Task: estimate the MACE-MPA-0 (machine-learned potential) result for CaSnO2S [P4mm].
Answer: lowest zone-centre optic mode frequency (negative when imaginary) 115.6 cm^-1